Calculated properties

| compound | space group | system | theory | remark | formation enthalpy [eV/atom] | experiment |
|---|---|---|---|---|---|---|
| Ca4PdAu2Ag | R-3m | - | HSE06 | doubtful: it includes the strain energy of another functional's geometry | -0.61 | - |
| Ga3AlSeTe5 | Cm | - | HSE06 | - | -0.50 | - |
| WSiGe | P3212 | - | r2SCAN | - | 0.03 | - |
| VNi2Al | Fm-3m | - | LDA | doubtful: it includes the strain energy of another functional's geometry | -0.40 | - |
| YAu4Sn | P4/mmm | - | PBEsol | - | -0.48 | - |
| ZnSe | P42/mnm | - | revTPSS | doubtful: it includes the strain energy of another functional's geometry | -0.59 | ZnSe (zincblende, F-43m): formation enthalpy = -163.2 kJ/mol (300 K) |
| ZrSnS4 | Cm | sheet, 1 layer | r2SCAN+SOC | doubtful: it includes the strain energy of another functional's geometry | -1.09 | - |
| Ti2TaZn6 | P6/mmm | - | PBEsol | - | -0.14 | - |
| LaAg2Sn | P63/mmc | - | SOGGA | doubtful: it includes the strain energy of another functional's geometry | -0.43 | - |
| Mg5Zr4 | I4/mmm | - | WC | doubtful: it includes the strain energy of another functional's geometry | 0.02 | - |
| BeMg2TeSeS | Cm | - | PBEsol | - | -0.94 | - |
| AuCu5 | Cmmm | - | r2SCAN+SOC | - | -0.03 | - |
| Hg8SeTe7 | P-42m | - | r2SCAN | - | -0.20 | - |
| HfZr2TiN4 | C2/m | - | r2SCAN+D3(BJ) | doubtful: it includes the strain energy of another functional's geometry | -1.98 | - |
| Mo2STe2Se | Pm | - | rev-vdW-DF2 | - | -0.54 | - |
| HfNb2Sn | P21/m | - | SOGGA | doubtful: it includes the strain energy of another functional's geometry | -0.23 | - |